DFT results

1. rhombohedral BaYbB2O6 (space group R-3): PBEsol (remark: doubtful: differences from other cells or methods may come from unequal k-meshes, smearings or other settings; without LO-TO splitting) maximum zone-center phonon frequency (no LO-TO splitting) 1225 cm⁻¹
2. Cu3Au-type VPt3, -2% [111] uniaxial strain: LAK (remark: doubtful) average band velocity magnitude at EF 3.161 10⁵ m/s